Computed values

When Sb_Si at the N_2O≡Si• dangling-bond site near the Si₂N₂O/Si(001) interface (3.4 Å into the amorphous Si2N2O from interface 2) is calculated with hybrid DFT (HSE06) (remark: one site in one model; not checked against measurements), the passivation reaction energy (negative if exothermic) exchanging atoms with rhombohedral Sb and Si (Fermi level at mid-gap of Si) is 2.87 eV.